{"compound": "a shorted capacitor of wurtzite AlN (0001) between Pt(111) electrodes", "system": "8 cation planes thick, fcc Pt strained to fit the film, abrupt single-domain model, with 2/3 N added for each outermost cation at its top interface, polarized toward the top interface", "method": "r2SCAN+rVV10", "remark": "not checked against measurements; an electrode reconstructed; an electrode reconstructed in the reference capacitor; includes any change in the interface's reconstruction", "energy change from the stoichiometric interface (relative to N2 at 0 K, uncorrected) [eV per N added]": 0.86}
{"compound": "a shorted capacitor of wurtzite Al0.67Sc0.33N (0001) between Ru(0001) electrodes", "system": "8 cation planes thick, ordered alloy with zigzag chains of the rarer cation, hcp Ru strained to fit the film, abrupt single-domain model, with 2/3 N added for each outermost cation at its top interface, polarized away from the top interface", "method": "LDA on r2SCAN+rVV10 geometries", "remark": "not checked against measurements; includes any change in the interface's reconstruction", "energy change from the stoichiometric interface (relative to N2 at 0 K, uncorrected) [eV per N added]": 0.14}
{"compound": "wurtzite-phase Al₀.₆₇Sc₀.₃₃N(0001) layer between two molybdenum (110) contacts held at the same potential", "system": "8 cation planes thick, ordered alloy with zigzag chains of the rarer cation, bcc Mo strained to fit the film, abrupt single-domain model, with 1/3 N added for each outermost cation at its top interface, polarized away from the top interface", "method": "RPBE on r2SCAN+rVV10 geometries", "remark": "not checked against measurements; an electrode reconstructed; includes any change in the interface's reconstruction", "energy change from the stoichiometric interface (relative to N2 at 0 K, uncorrected) [eV per N added]": -0.16}